{"formula": "Tl2CdSiTe4", "sg": "I-42m, #121", "case": "temperature: 300, doping: 20", "xc": "r²SCAN", "n-type Nv*K* at 300 K and a carrier density of 10²⁰ cm⁻³": 1.4, "thermoelectric power factor (PF) anisotropy ratio, best/worst axis, with electron doping optimized for the best axis (T = 300 K)": 1.7, "p-type Nv*K* at 300 K and a carrier density of 10²⁰ cm⁻³": 1.2, "best-to-worst-axis S²σ ratio at 300 K, at the hole concentration that maximizes the best-axis S²σ": 3.5}
{"formula": "cation-ordered wurtzite Zn3WN4", "case": "temperature: 300, doping: 20", "xc": "r²SCAN", "n-type Nv*K* at 300 K and a carrier density of 10²⁰ cm⁻³": 2.9, "thermoelectric power factor (PF) anisotropy ratio, best/worst axis, with electron doping optimized for the best axis (T = 300 K)": 2.8, "p-type Nv*K* at 300 K and a carrier density of 10²⁰ cm⁻³": 0.9, "best-to-worst-axis S²σ ratio at 300 K, at the hole concentration that maximizes the best-axis S²σ": 2.5}